{"compound": "B on Si's site with added H near the interface of amorphous SiO2 on amorphous InGaZnO4 (model 2)", "system": "3.0 Å into the amorphous SiO2 from interface 1", "method": "DFT (r2SCAN)", "remark": "one site in one model; not checked against measurements", "binding energy of H relative to interstitial H at 5.0 Å into the amorphous SiO2, positive for bound, E_F at the a-InGaZnO4 VBM [eV]": 1.76}